- Al4As3P (P-43m): DFT (PBEsol) Vickers hardness (empirical estimate) 6.211 GPa, longitudinal speed of sound in a polycrystal 6.208 km/s, transverse speed of sound in a polycrystal 3.482 km/s, elastic Debye temperature 410.2 K
- Ge7C (P-43m): DFT (LDA) Vickers hardness (empirical estimate) 8.039 GPa, longitudinal speed of sound in a polycrystal 5.344 km/s, transverse speed of sound in a polycrystal 3.081 km/s, elastic Debye temperature 380.0 K